Computed values

Q: What does GGA-PBEsol give for a two-dimensional structure of NaNbCl6 (biaxially strained in plane by -3%)?
A: The average in-plane stress (tensile positive) is -0.465 N/m.

Q: What does r²SCAN give for a sheet of HfSTe (+0.5% biaxial strain in its plane)?
A: The average in-plane stress (tensile positive) is 0.406 N/m.